Simulation summary

[rev-vdW-DF2] monoclinic Lu₂Br₅ [P2₁/m], +3% uniaxial strain along [010]: calculated band gap = 0.0 eV
[PBEsol] orthorhombic Ag₅Sn [Amm2]: formation energy = 0.0 eV per atom
[PET-OMat-S (machine-learned potential)] InAlBSb3 [Cc]: formation energy = 0.2 eV per atom
[PET-OMat-S (machine-learned potential)] tetragonal YPt₂Ge₂ [P4/nmm] (remark: doubtful: it relaxed to a cell whose proportions differ from the given one's by over 8%): shear modulus (Hill average) = 21.00 GPa, Young's modulus (Hill average) = 59.68 GPa, elastic constant C11 = 143.8 GPa, elastic constant C12 = 103.5 GPa, elastic constant C13 = 124.7 GPa, elastic constant C33 = 159.5 GPa
[M06-HF] Hf3Sn2S3Se7 [P3m1]: calculated smallest direct gap = 6.202 eV
[r2SCAN] EuNi4Sb2 [R-3m]: volume = 17 Å³ per atom
[MACE-MPA-0 (machine-learned potential)] Ba2Zn2As2O [I4/mmm]: shear modulus (Hill average) = 18.81 GPa, Young's modulus (Hill average) = 47.41 GPa, elastic constant C11 = 66.20 GPa, elastic constant C12 = 52.69 GPa, elastic constant C13 = 13.23 GPa, elastic constant C33 = 38.18 GPa
[r²SCAN+rVV10] tetragonal Cs₂MnCl₄ (cesium tetrachloromanganate(II)) [I4/mmm] (remark: not the ground state): formation energy = -2.1 eV per atom [observed: Cs2MnCl4 (phase not stated): formation enthalpy = -333.8 kcal/mol, or -2.068 eV/atom (298 K, solution calorimetry)]
[r2SCAN] trigonal GaAl₂P₃ [P3m1], -1.6% uniaxial strain along [0001]: lowest optical phonon at the zone centre (negative if imaginary) = 87.86 cm⁻¹
[HSE06] monoclinic CsZn₂I₅ [C2]: mean electron effective mass = 0.37 electron masses
[r2SCAN] monoclinic Sn₅Se₆ [C2/m]: density of states within about 0.4 eV of the Fermi level = 0.381 states/eV per atom
[PBEsol] rhombohedral Tl₄SnSe₈ [R3m]: formation energy = -0.1 eV per atom
[HSE12] cubic ScAgZnAl [F-43m], on the lattice of ScCuZnAl: elastic constant C44 = 91.00 GPa, Poisson's ratio (Hill average) = 0.327, longitudinal speed of sound in a polycrystal = 5.760 km/s, transverse speed of sound in a polycrystal = 2.922 km/s, elastic Debye temperature = 390.4 K
[SevenNet-0 (machine-learned potential)] monoclinic Hf₂TiWC₄ [C2/m] (remark: without LO-TO splitting): highest zone-center phonon frequency = 686 cm⁻¹
[GFN1-xTB (tight binding)] orthorhombic GeSi₅ [C222] (remark: doubtful: the gap is so narrow that the bands may be inverted): mean electron effective mass = 0.34 electron masses
[PBEsol+DMFT] SmFeSi [P4/nmm]: largest lasting moment of a d shell in the paramagnet = 0.291 μB, largest instantaneous moment of a d shell = 1.711 μB, mass enhancement of the quasiparticles = 1.279